Calculated properties

DFT (r2SCAN) predicts that TiPtAuZn (F-43m) has a reflection dip wavelength λ$_{dip}$ of 460 nm and a reflectance at the dip minimum of 36 %.

DFT (r2SCAN) gives LaMg$_{11}$Ag (C2/m) a reflection dip wavelength λ$_{dip}$ of 510 nm and a reflectance at the dip minimum of 71 %.

DFT (r2SCAN) predicts that ScMgPtAu (F$\bar{4}$3m) has a reflection dip wavelength λ$_{dip}$ of 390 nm and a reflectance at the dip minimum of 31 %.

DFT (r2SCAN) predicts that YCuSi (P6$_3$/mmc) has a reflection dip wavelength λ$_{dip}$ of 460 nm and a reflectance at the dip minimum of 29 %.

DFT (r2SCAN) predicts that Fe3Co2 (P4/mmm) has a reflection dip wavelength λ$_{dip}$ of 490 nm and a reflectance at the dip minimum of 51 %.

DFT (r2SCAN) predicts that YbPd$_2$As$_2$ (I4/mmm) has a reflection dip wavelength λ$_{dip}$ of 740 nm and a reflectance at the dip minimum of 44 %.

DFT (r2SCAN) gives LaMgNiIn$_3$ (Pmma) a reflection dip wavelength λ$_{dip}$ of 410 nm and a reflectance at the dip minimum of 55 %.

DFT (r2SCAN) gives ZrTi$_2$SnC (P4/mmm) a reflection dip wavelength λ$_{dip}$ of 460 nm and a reflectance at the dip minimum of 44 %.

DFT (r2SCAN) predicts that Mg$_2$Ni$_2$Al (Immm) has a reflection dip wavelength λ$_{dip}$ of 400 nm and a reflectance at the dip minimum of 48 %.

DFT (r2SCAN) predicts that CrMn2Zn (P4/mmm) has a reflection dip wavelength λ$_{dip}$ of 460 nm and a reflectance at the dip minimum of 39 %.

DFT (r2SCAN) predicts that Ti$_2$RuPd (P4/mmm) has a reflection dip wavelength λ$_{dip}$ of 530 nm and a reflectance at the dip minimum of 44 %.

DFT (r2SCAN) predicts that PtSiBi (C2/m) has a reflection dip wavelength λ$_{dip}$ of 420 nm and a reflectance at the dip minimum of 50 %.

DFT (r2SCAN) predicts that Sc$_2$NiGa$_8$ (P4/mmm) has a reflection dip wavelength λ$_{dip}$ of 740 nm and a reflectance at the dip minimum of 60 %.

DFT (r2SCAN) gives Cu$_2$O$_3$ (copper(III) oxide) (Cmmm) a reflection dip wavelength λ$_{dip}$ of 580 nm and a reflectance at the dip minimum of 42 %.

DFT (r2SCAN) gives ScMgIr$_4$ (F$\bar{4}$3m) a reflection dip wavelength λ$_{dip}$ of 720 nm and a reflectance at the dip minimum of 62 %.

DFT (r2SCAN) predicts that ScHfCu$_2$ (Fm$\bar{3}$m) has a reflection dip wavelength λ$_{dip}$ of 440 nm and a reflectance at the dip minimum of 33 %.